First-principles data

Q: What does rev-vdW-DF2 give for TiMo$_3$Se$_5$Te$_3$ [#8]?
A: The ΔH$_f$ is -0.6 eV per atom.

Task: estimate the HSE result for Cs$_2$LiScCl$_6$ [#225] (remark: doubtful: it includes the strain energy of another functional's geometry).
Answer: ΔH$_f$ -2.2 eV per atom

Task: estimate the r²SCAN result for HfSc$_5$Ru$_8$In$_2$ [#10].
Answer: ΔH$_f$ -0.5 eV per atom

Task: estimate the r²SCAN+rVV10 result for MoZrSe$_3$Te [#6].
Answer: ΔH$_f$ -0.8 eV per atom

Task: estimate the r²SCAN result for MgAgZn$_2$Se$_4$ [#1].
Answer: ΔH$_f$ -0.7 eV per atom

Q: What does MACE-MPA-0 (machine-learned potential) give for ordered LaCuAl0.5In0.5Ga2 [#25]?
A: The ΔH$_f$ is -0.5 eV per atom.

Q: What does GGA-PBEsol give for ordered MgP$_{0.5}$As$_{1.5}$ [#36]?
A: The ΔH$_f$ is -0.2 eV per atom.

Q: What does LDA give for Ta2NbIr3In3 [Amm2] (remark: doubtful: it includes the strain energy of another functional's geometry)?
A: The ΔH$_f$ is -0.3 eV per atom.

Q: What does vdW-DF-cx give for HfW$_3$N$_4$ [#12]?
A: The ΔH$_f$ is -0.9 eV per atom.

Q: What does r²SCAN give for HfAl$_2$C$_2$ [#156] (remark: doubtful: it includes the strain energy of another functional's geometry)?
A: The ΔH$_f$ is -0.3 eV per atom.

Task: estimate the PET-OMat-S (machine-learned potential) result for BaYCu$_2$Si$_2$ [#164].
Answer: ΔH$_f$ -0.5 eV per atom

Task: estimate the r²SCAN result for Zr$_4$Co$_5$Ag$_3$Sn$_4$ [#215].
Answer: ΔH$_f$ -0.2 eV per atom

Q: What does N12 give for Cs2PoI6 [Fm-3m]?
A: The ΔH$_f$ is -0.9 eV per atom.

Q: What does MS0 give for PbLaFeSnO$_6$ [#7] (remark: not the ground state; doubtful: it includes the strain energy of another functional's geometry)?
A: The ΔH$_f$ is -2.1 eV per atom.

Task: estimate the SevenNet-0 (machine-learned potential) result for NaEuAg$_2$Cu$_2$Ge$_4$ [#21].
Answer: ΔH$_f$ -0.2 eV per atom

Q: What does r²SCAN give for Li2RaGeSe4 [I-42m]?
A: The ΔH$_f$ is -1.3 eV per atom.

Q: What does rev-vdW-DF2 give for sulfurous anhydride (SO$_2$) [#41]?
A: The ΔH$_f$ is -1.2 eV per atom.

Task: estimate the vdW-DF3-opt2 result for Rh$_2$TiGe [#225].
Answer: ΔH$_f$ -0.7 eV per atom

Q: What does LDA give for C$_{16}$H$_{10}$HgN$_4$O$_2$ [#2] (remark: doubtful: it includes the strain energy of another functional's geometry)?
A: The ΔH$_f$ is -0.2 eV per atom.

Task: estimate the MACE-MPA-0 (machine-learned potential) result for TiVMo$_2$N$_2$ [#38].
Answer: ΔH$_f$ -0.8 eV per atom

Q: What does GGA-PBEsol give for KAuS$_2$O$_8$ [#2]?
A: The ΔH$_f$ is -1.3 eV per atom.

Q: What does HSE give for LiCd$_2$GaS$_4$ [#82]?
A: The ΔH$_f$ is -0.9 eV per atom.

Task: estimate the HSE result for Pb3BeS4 [P4/mmm] (remark: doubtful: it includes the strain energy of another functional's geometry).
Answer: ΔH$_f$ -0.4 eV per atom

Task: estimate the MACE-MPA-0 (machine-learned potential) result for CaZnO$_2$ [#59].
Answer: ΔH$_f$ -2.2 eV per atom

Q: What does GGA-PBEsol give for NbRu$_2$Zn [#225]?
A: The ΔH$_f$ is -0.2 eV per atom.

Task: estimate the r²SCAN result for Cd$_3$S$_2$Te [#186].
Answer: ΔH$_f$ -0.7 eV per atom

Task: estimate the r²SCAN result for EuMg$_5$ [#216].
Answer: ΔH$_f$ 0.0 eV per atom

Task: estimate the PET-OMAD-S+D3(BJ) (machine-learned potential) result for KBiSTe [#160] (R3m site ordering, fraction of unlike pairs = 50%).
Answer: ΔH$_f$ -0.7 eV per atom

Q: What does r²SCAN give for ordered BaMg$_{0.75}$Zn$_{0.25}$ [#123]?
A: The ΔH$_f$ is -0.1 eV per atom.

Q: What does MS0 give for AgAsSe [#11] (remark: doubtful: it includes the strain energy of another functional's geometry)?
A: The ΔH$_f$ is 0.0 eV per atom.

Task: estimate the LDA result for Ir$_4$Cu$_3$Al [#139] (remark: doubtful: it includes the strain energy of another functional's geometry).
Answer: ΔH$_f$ 0.0 eV per atom

Task: estimate the PBE+U result for Ba$_3$Ni$_2$Ge$_4$O$_{14}$ [#5].
Answer: ΔH$_f$ -2.3 eV per atom